DFT results

an O vacancy near the interface of Si4O5N2 on Si(001), 0.8 Å into the amorphous Si4O5N2 from interface 1, total charge 0, reaction: among the atoms of Si-Si + HF, a step that breaks F-H and forms Si-F and Si-H | HISS (remark: one path at one site in one model; a more direct path may be much lower; an end point may not be fully relaxed; may include a change elsewhere in the stack; the climb out of an intermediate well exceeds this barrier; more than one step, with one saddle converged; not checked against measurements) | forward barrier: 0.11 eV
Mg-doped AlN in the planar-constrained layered hexagonal phase (6.25% cation substitution, compensating vacancies at 2.08% of N sites), σ = 0, single SQS configuration, Al45Mg3N47 | LDA (remark: not checked against measurements) | energy relative to the wurtzite phase: 121.4 meV per formula unit